First-principles data

PBEsol run on MgSc₂PbO₆ [Imm2, orthorhombic] finished: calculated band gap = 0.54 eV
LDA run on Sn₂ZrTe₃S₂Se [P3m1, trigonal] finished: volume = 26.1 Å³ per atom
PBE run on LiHgCl3 [Pm-3m] finished: volume = 29.7 Å³ per atom
HSE06@PBE run on Na6AsPS4Se4 [P1], -1% biaxial strain in the (001) plane finished: calculated band gap = 1.93 eV
MS2 run on SiO₂ [P1, triclinic] (remark: doubtful: it includes the strain energy of another functional's geometry) finished: formation energy = -2.88 eV per atom; vs measured: SiO2 (low quartz (α-quartz), P3121): formation enthalpy -910.9 kJ/mol (298 K)
LDA run on In₂Ga₃P₂As₃ [Imm2, orthorhombic], -3% uniaxial strain along [001] (remark: doubtful: the gap is so narrow that the bands may be inverted) finished: hole mass (harmonic mean over directions) = 0.054 m_e
r2SCAN+rVV10 run on NbSnS₄ [P6̄m2, hexagonal] finished: volume = 21.2 Å³ per atom
PBE+D3(BJ) run on MoSSe [P6̄m2, hexagonal], +3.6% biaxial strain in the (0001) plane (remark: doubtful: the gap is so narrow that the bands may be crossed or inverted) finished: calculated smallest direct gap = 0.494 eV